DFT results

## monoclinic SrWO₄ in C2/c
hybrid DFT (HSE06) results
calculated largest gap near E_F: 6.173 eV
calculated HOMO-LUMO energy gap ΔE_HL: 6.173 eV